Calculated properties

## monoclinic strontium gallium uranium bromide (SrGa2UBr8) (space group No. 10)
r2SCAN+U results
energy above hull: 118 meV/atom
density: 4.09 g/cm³